First-principles data

Compound & System & Theory & Remark & Result \\
\hline
bare a-InGaZnO4 & surface Zn atom (bonded to 4 O; 1.8 Å below the adsorbate-free surface's top heavy atom) beside reacted GaEt3 (split into C4H10Ga (on O) and C2H5 (on Ga)), coverage 0.86 per nm² & r2SCAN+rVV10 & one small patch, and a learned potential made the glass; other products may be lower & min. Zn-O bond distance 1.92 angstrom; Zn-O bond length (max) 2.14 angstrom \\
the reaction Al(CH3)2(Cp)* → Al(CH3)(Cp)* + CH3* on Al/Ni-terminated NiAl(110) & - & optB88-vdW//rev-vdW-DF2 & this method puts whole depositions too far uphill & energy change of the surface reaction, each species adsorbed on its own 0.16 eV \\
adsorbed Na atom (Na_ad) on free-standing monolayer 1T-SnS2 & - & rev-vdW-DF2 & depends on the cell's size; not checked against measurements & binding energy of the free neutral atom to the sheet (positive if bound) 2.48 eV \\
HI adsorbed on amorphous HfO2 with 6.7 OH per nm² & coverage 0.84 per nm², intact & r2SCAN+rVV10 & one small patch, and a learned potential made the glass; at best metastable, as a reacted form is lower in r2SCAN+rVV10 & net charge of the adsorbed species by Bader partitioning 0.02 e; adsorption-induced vacuum level shift -0.06 eV \\